{"formula": "CuBeP", "sg": "P4/nmm", "xc": "DFT (r2SCAN)", "electron effective mass m* [m₀]": 0.43}
{"formula": "ordered Na0.5Li0.5BaH3", "sg": "Fm-3m", "xc": "DFT (r2SCAN)", "electron effective mass m* [m₀]": 0.44}